Formula & System & Functional & Remark & Core-level Zr 3d5/2 binding energy (from the vacuum level of the adsorbate-free surface, calibrated to one measured line) [eV] \\
\hline
hydroxylated monoclinic ZrO₂(-111) surface (4.5 bridging OH/nm²) & surface Zr atom (bonded to 6 O; 1.4 Å below the adsorbate-free surface's top heavy atom) beside intact adsorbed EtCOOH, surface coverage 0.75 nm⁻² & PBEsol ΔSCF on r2SCAN+rVV10 geometries & its lab check passed, but had no case like this; its calibration, in a metal, may not carry over; at best metastable, as a reacted form is lower; a bond of the surface opens; less sure for a transition metal in a compound & 186.08 \\